Calculated properties

glassy Y0.61Al0.39O1.5 was studied in r²SCAN (remark: a learned potential made the glass), where its static dielectric constant equals 14.2.
Within r²SCAN, glassy MgO/GeO2-doped SiO2 (12 mol% MgO and 6 mol% GeO2) (remark: a learned potential made the glass) is found to have a static dielectric constant of 4.55.
Within r²SCAN, glassy Zr0.45Hf0.34Y0.21O1.68N0.15 (remark: a learned potential made the glass) is found to have a static dielectric constant of 24.2.
Within r²SCAN, glassy Hf0.9Al0.1O0.88N0.72 (remark: a learned potential made the glass) is found to have a static dielectric constant of 22.8.
Within r²SCAN, glassy Al0.6B0.4O1.5 (remark: a learned potential made the glass) is found to have a static dielectric constant of 6.30.
Within r²SCAN, glassy Al2O3/Nb2O5-doped Ta2O5 (7 mol% Al2O3 and 5 mol% Nb2O5) (remark: a learned potential made the glass) is found to have a static dielectric constant of 17.1.
amorphous Ta78Ti22 oxide was studied in r²SCAN (remark: a learned potential made the glass), where its static dielectric constant equals 19.6.
amorphous Al57Zr43 oxynitride with 20% N was studied in r²SCAN (remark: a learned potential made the glass), where its static dielectric constant equals 16.1.
amorphous Ta41Hf27Zr27Al5 oxide was studied in r²SCAN (remark: a learned potential made the glass), where its static dielectric constant equals 21.6.
Within r²SCAN, amorphous Sn45In39Ga16 oxide (remark: a learned potential made the glass) is found to have a static dielectric constant of 14.3.
Within r²SCAN, glassy In2O3-ZnO-SiO2 (39.9 mol% In2O3 and 7 mol% SiO2, balance ZnO) (remark: a learned potential made the glass) is found to have a static dielectric constant of 16.0.
Within r²SCAN, amorphous Ge25Sb17Se44Te14 (remark: a learned potential made the glass) is found to have a static dielectric constant of 22.1.
amorphous Si50Li23Al15Sr12 oxide was studied in r²SCAN (remark: a learned potential made the glass), where its static dielectric constant equals 7.05.
glassy SiO2-B2O3-P2O5 (24.8 mol% B2O3 and 21.2 mol% P2O5, balance SiO2) was studied in r²SCAN (remark: a learned potential made the glass), where its static dielectric constant equals 4.14.
glassy SnO2-ZnO-SiO2-Ga2O3 (27.5 mol% ZnO, 22 mol% SiO2 and 9.9 mol% Ga2O3, balance SnO2) was studied in r²SCAN (remark: a learned potential made the glass), where its static dielectric constant equals 11.8.
Within r²SCAN, glassy La2O3-Y2O3-BaO (16.5 mol% Y2O3 and 16.5 mol% BaO, balance La2O3) (remark: a learned potential made the glass) is found to have a static dielectric constant of 23.6.